DFT results

crystal	system	functional	remark	stable charge across the gap of amorphous InGaZnO4 [e]
O vacancy in the vicinity of the a-InGaZnO4/a-Al2O3 interface	5.1 Å from interface 2 in a-Al2O3, coordinated by 3 Al	r²SCAN	one site in one model; shallow levels aren't counted; includes a wider rearrangement of the stack; a lower structure may be missing	2